DFT-PBEsol gives tetragonal Ta3Pb (P4/mmm) a lowest q = 0 optical phonon frequency ν_opt (minus sign if imaginary) of 108.9 cm-1.
SevenNet-l3i5 (machine-learned potential) gives NiAlSb (F-43m) a lowest q = 0 optical phonon frequency ν_opt (minus sign if imaginary) of 178.7 cm-1.